Calculated properties

AlInCu2Te4 (I-4, #82), (001) face, terminated by half a layer of CuIn, with 2 Te beneath, from the bulk band edges; r²SCAN+rVV10; EA: 3.58 eV
Cu2MgSnS4 (I-42m), (102) surface, ending in Cu2MgSnS4 over Cu2MgSnS4, from the bulk band edges; HSE06; EA: 4.59 eV
TiHf2S6 (C2/m, #12), (20-1) face, terminated by 3 S, with Hf2Ti beneath, from the bulk band edges; r²SCAN+rVV10; EA: 5.72 eV
alpha-mercuric iodide, (114) face, I-terminated, with Hg beneath, from the bulk band edges; HSE06; EA: 4.81 eV
Bi2OSe2 (P4/nmm, #129), (102) face, Se-terminated, with Se and O beneath, from the bulk band edges; HSE06; EA: 4.91 eV
AlInBaF6 (P3m1, #156), (11-20) face, terminated by 2 F, with BaInAlF2 beneath, from the bulk band edges; r2SCAN; EA: 1.33 eV
åkermanite-type CoBa2Ge2O7, (101) face, terminated by O (out of GeO), with Ba, 2 O, Ge (out of GeO) and CoO beneath, from the bulk band edges; r²SCAN+U; EA: 1.78 eV
Ba2Cu2CoO2S2 (I4/mmm), (105) surface, ending in half a plane of O over Cu, from the bulk band edges; r2SCAN; EA: 2.65 eV
X2 phase YSO, (10-1) face, O-terminated, with O and Y beneath, from the bulk band edges; r2SCAN; EA: 1.88 eV
OsSr2H6 (Fm-3m, #225), (110) face, terminated by 2 H, with Sr2OsH2 beneath, from the bulk band edges; HSE06; EA: 1.29 eV
SrMnSe2O8 (R-3, #148), (10-14) face, O-terminated, with O and O beneath, from the bulk band edges; HSE06; EA: 3.96 eV
LiBH4·H2O (P2_1/c, #14), (001) face, O-terminated, with H beneath, from the bulk band edges; HSE06; EA: 0.58 eV